crystal & space group & system & functional & ¹⁷O quadrupole coupling constant [MHz] & Voronoi spin population of the atom [electrons] \\
\hline
α-Al$_{2}$O$_{3}$ & #167 & Ag$_\text{Al}$, charge -1, spin 1/2, about C1 symmetry, nucleus: O with 3 Al at 1.79 to 1.91 Å and 1 Ag at 2.08 Å, 2.08 Å from the atom with the most spin & r2SCAN on HSE06 geometries & 1.76 & 0.064 \\
baddeleyite-type HfO$_{2}$ & - & In$_\text{Hf}$–H$_\text{i}$ complex, charge +1, spin 1/2, about C1 symmetry, nucleus: O with 3 Hf at 2.09 to 2.14 Å and 1 O at 2.32 Å, 2.32 Å from the atom with the most spin & r2SCAN on HSE06 geometries & -4.86 & 0.316 \\